## slab model of the monoclinic Hf₀.₅Zr₀.₅O₂ (011) surface (P21/c, free-standing, 8 cation layers), Hf and Zr in alternate planes, with 3 HF taken up on each face per 38 Å² cell
one-shot HSE06 on r²SCAN+rVV10 orbitals and geometries results
remark: not checked against measurements; sensitive to the arrangement of H
ΔIP vs. bare film (bulk VBM reference, mean of both surfaces): 1.53 eV

## vacuum-separated ZrO₂ (101) slab containing 8 cation planes and constructed from the non-centrosymmetric orthorhombic structure (space group Pca2_1), polar axis c, at +1.5% biaxial strain, with 1 × (OH⁻ added on the positive face and H⁺ added on the negative face) per 38 Å² cell
HSE06 on r²SCAN+rVV10 geometries results
remark: not checked against measurements; the bare film is only metastable; sensitive to the arrangement of H
ΔIP vs. bare film (bulk VBM reference, mean of both surfaces): 0.12 eV

## slab model of the monoclinic HfO₂ (-101) surface (P21/c, free-standing, 8 cation layers), with 3 NH3 taken up on each face per 35 Å² cell
one-shot HSE06 on r²SCAN+rVV10 orbitals and geometries results
remark: not checked against measurements; some molecules are loosely bound and turn easily; sensitive to the arrangement of H
ΔIP vs. bare film (bulk VBM reference, mean of both surfaces): -2.33 eV